Computed values

A two-dimensional crystal of monoclinic PtSn₂V₂Se₁₀ in Cm (1 monolayer) was studied in rVV10 (remark: not the ground state; doubtful), where its enthalpy of formation equals -0.29 eV per atom.